Calculated properties

## cubic PbCsBr₃ (Pm-3m, cubic)
r2SCAN with spin-orbit coupling results
valence-band-edge spin splitting calculated with r²SCAN: 0.000 meV
r2SCAN Rashba coefficient αR at the valence band maximum: 0.00 eV Å
conduction-band ΔSO (r2SCAN+SOC): 1.684 eV
spin splitting at the bottom of the conduction band with the r2SCAN meta-GGA: 0.000 meV
r²SCAN conduction-band-edge Rashba constant: 0.00 eV Å

## zircon-type VBiO₄
r2SCAN with spin-orbit coupling results
valence-band-edge spin splitting calculated with r²SCAN: 0.000 meV
r2SCAN Rashba coefficient αR at the valence band maximum: 0.00 eV Å
spin splitting at the bottom of the conduction band with the r2SCAN meta-GGA: 0.000 meV
r²SCAN conduction-band-edge Rashba constant: 0.00 eV Å
valley splitting at the valence band maximum (r2SCAN): 0.000 meV

## PbPtBr6 (P42/m)
r2SCAN with spin-orbit coupling results
valence-band-edge spin splitting calculated with r²SCAN: 0.000 meV
r2SCAN Rashba coefficient αR at the valence band maximum: 0.00 eV Å
spin splitting at the bottom of the conduction band with the r2SCAN meta-GGA: 0.000 meV
r²SCAN conduction-band-edge Rashba constant: 0.00 eV Å
valley splitting at the valence band maximum (r2SCAN): 0.000 meV

## La₂CsI₅ (I4/mcm, tetragonal)
r2SCAN with spin-orbit coupling results
valence-band-edge spin splitting calculated with r²SCAN: 0.000 meV
r2SCAN Rashba coefficient αR at the valence band maximum: 0.00 eV Å
spin splitting at the bottom of the conduction band with the r2SCAN meta-GGA: 0.000 meV
r²SCAN conduction-band-edge Rashba constant: 0.00 eV Å
valley splitting at the valence band maximum (r2SCAN): 0.000 meV

## SrPbZr2S6 (Pmc21)
r2SCAN with spin-orbit coupling results
valence-band-edge spin splitting calculated with r²SCAN: 9 meV
spin splitting at the bottom of the conduction band with the r2SCAN meta-GGA: 0.000 meV
r²SCAN conduction-band-edge Rashba constant: 0.03 eV Å
valley splitting at the valence band maximum (r2SCAN): 9 meV

## LuK₂Te₂Cl (P6₃/mmc, hexagonal)
r2SCAN with spin-orbit coupling results
valence-band-edge spin splitting calculated with r²SCAN: 0.000 meV
r2SCAN Rashba coefficient αR at the valence band maximum: 0.00 eV Å
spin splitting at the bottom of the conduction band with the r2SCAN meta-GGA: 0.000 meV
r²SCAN conduction-band-edge Rashba constant: 0.00 eV Å
valley splitting at the valence band maximum (r2SCAN): 0.000 meV

## Bi₂Si₂O₇ (P-1, triclinic)
r2SCAN with spin-orbit coupling results
valence-band-edge spin splitting calculated with r²SCAN: 0.000 meV
r2SCAN Rashba coefficient αR at the valence band maximum: 0.00 eV Å
spin splitting at the bottom of the conduction band with the r2SCAN meta-GGA: 0.000 meV
r²SCAN conduction-band-edge Rashba constant: 0.00 eV Å
valley splitting at the valence band maximum (r2SCAN): 0.000 meV

## Pb4SbF11 (I4)
r2SCAN with spin-orbit coupling results
valence-band-edge spin splitting calculated with r²SCAN: 1 meV
spin splitting at the bottom of the conduction band with the r2SCAN meta-GGA: 51 meV
r²SCAN conduction-band-edge Rashba constant: 0.34 eV Å
uniaxial spin fraction at the CB edge (r2SCAN): 79 %
overall weight of one spin axis in the CB-edge spin texture with the r2SCAN meta-GGA: 45 %

## TlPdZrLi (F-43m, cubic)
r2SCAN with spin-orbit coupling results
valence-band-edge spin splitting calculated with r²SCAN: 12 meV
spin splitting at the bottom of the conduction band with the r2SCAN meta-GGA: 21 meV
r²SCAN conduction-band-edge Rashba constant: 0.38 eV Å
uniaxial spin fraction at the CB edge (r2SCAN): 50 %
overall weight of one spin axis in the CB-edge spin texture with the r2SCAN meta-GGA: 33 %

## ReIrGa2Al2 (F222)
r2SCAN with spin-orbit coupling results
valence-band-edge spin splitting calculated with r²SCAN: 1 meV
r2SCAN Rashba coefficient αR at the valence band maximum: 0.12 eV Å
uniaxial share of the spin texture around the valence band maximum, calculated with r2SCAN: 56 %
overall weight of one spin axis in the VB-edge spin texture with the r2SCAN meta-GGA: 56 %
spin splitting at the bottom of the conduction band with the r2SCAN meta-GGA: 74 meV

## CsSnICl2 (Cm)
r2SCAN with spin-orbit coupling results
valence-band-edge spin splitting calculated with r²SCAN: 29 meV
r2SCAN Rashba coefficient αR at the valence band maximum: 0.95 eV Å
uniaxial share of the spin texture around the valence band maximum, calculated with r2SCAN: 91 %
spin splitting at the bottom of the conduction band with the r2SCAN meta-GGA: 74 meV
r²SCAN conduction-band-edge Rashba constant: 1.34 eV Å

## Na3LuSb2 (I-42d)
r2SCAN with spin-orbit coupling results
valence-band-edge spin splitting calculated with r²SCAN: 50 meV
r2SCAN Rashba coefficient αR at the valence band maximum: 0.49 eV Å
uniaxial share of the spin texture around the valence band maximum, calculated with r2SCAN: 100 %
overall weight of one spin axis in the VB-edge spin texture with the r2SCAN meta-GGA: 50 %
spin splitting at the bottom of the conduction band with the r2SCAN meta-GGA: 0.000 meV